Calculated properties

1. MoTe₂O₇ (P2₁/c): hybrid DFT (HSE06) computed minimum direct energy gap 3.54 eV, computed E_gap with SO coupling 3.51 eV
2. Ga₄As₂O₉ (P2/m): hybrid DFT (HSE06) computed minimum direct energy gap 4.29 eV, computed E_gap with SO coupling 4.28 eV
3. Fe₄Ge(BO₃)₄(SO₄)₂ (P3̄): r²SCAN+U+rVV10 computed minimum direct energy gap 1.41 eV
4. CsCu₂NbSe₂S₂ (Cc): hybrid DFT (HSE06) computed minimum direct energy gap 2.63 eV
5. MgAl₂Se₄ (R3̄m): hybrid DFT (HSE06) computed minimum direct energy gap 2.09 eV, computed E_gap with SO coupling 1.94 eV
6. anhydrous magnesium chloride (MgCl₂) (Pnnm): DFT (r2SCAN) computed minimum direct energy gap 5.72 eV [measured: MgCl2 (R-3m): band gap 9.2 eV]
7. AgZn₂AlTe₄ (I4̄2m): hybrid DFT (HSE06) computed minimum direct energy gap 2.01 eV, computed E_gap with SO coupling 1.76 eV
8. LiCdAlTe₃ (Cm): hybrid DFT (HSE06) computed minimum direct energy gap 2.17 eV, computed E_gap with SO coupling 1.98 eV, mass per unit volume 4.64 g/cm^3, decomposition energy ΔEd (compound minus competing phases) 20 meV atom⁻¹
9. SrP3 (C2/m): hybrid DFT (HSE06) computed minimum direct energy gap 0.32 eV, computed E_gap with SO coupling 0.32 eV
10. Si₂PNCl₂ (P3): hybrid DFT (HSE06) computed minimum direct energy gap 3.73 eV
11. SnMoO₄F₂ (P1̄): hybrid DFT (HSE06) computed minimum direct energy gap 4.86 eV, computed E_gap with SO coupling 4.86 eV
12. BaSe2 (C2/c): hybrid DFT (HSE06) computed minimum direct energy gap 1.72 eV